{"formula": "zirconium disilicide (ZrSi2)", "sg": "Cmcm", "case": "off-center Cu on Zr's site", "xc": "r2SCAN", "remark": "not checked against measurements", "formation energy relative to the most stable Cu site in the extreme Zr-rich limit, where a native defect has zero formation energy [eV]": 4.00, "formation energy relative to the most stable Cu site in the extreme Si-rich limit, where a native defect has zero formation energy [eV]": 0.00, "formation energy above that of the most favorable Cu site, for chemical potentials at the middle of their allowed range [eV]": 1.65}